Within MGGAC, FeB-type TiSi (Pnma) is found to have a density of states within about 0.2 eV of the Fermi level of 0.260 states/eV per atom.
A (11-20) slab of rhombohedral Nb₂CSb (R-3m) (6.5-Å-thick slab) was studied in HSE12s, where its density of states within about 0.2 eV of the Fermi level equals 0.566 states/eV per atom.
Zr2ZnSi (Amm2) was studied in hybrid DFT (HSE06), where its density of states within about 0.2 eV of the Fermi level equals 0.455 states/eV per atom and its mean Fermi velocity equals 5.117 10⁵ m/s.
Within OFR2, a (11-20) slab of rhombohedral VMoMnFeAl (R3m) (8.1-Å-thick slab) is found to have a density of states within about 0.2 eV of the Fermi level of 0.851 states/eV per atom.
A (110) slab of tetragonal Mn₂Al (I4/mmm) (9.7-Å-thick slab) was studied in hybrid DFT (HSE06), where its density of states within about 0.2 eV of the Fermi level equals 0.288 states/eV per atom.
Within rMS-RPBEl, a (110) slab of tetragonal Ta₂MoGa (P4/mmm) (9.4-Å-thick slab) is found to have a density of states within about 0.2 eV of the Fermi level of 0.730 states/eV per atom.
A thin film exposing the (010) face of Co₂Pt₂NiAl (~7 Å thick, indexed on the ordered crystal's axes, outermost Al replaced by Ru) was studied in DFT-PBEsol, where its density of states within about 0.2 eV of the Fermi level equals 1.368 states/eV per atom, its spin polarisation near the Fermi level equals -47.21 % and its largest spin moment on one atom equals 1.847 μB.
A (100) slab of orthorhombic In₂Sn₅ (Immm) (8.4-Å-thick slab) was studied in DFT (r2SCAN), where its density of states within about 0.2 eV of the Fermi level equals 0.430 states/eV per atom.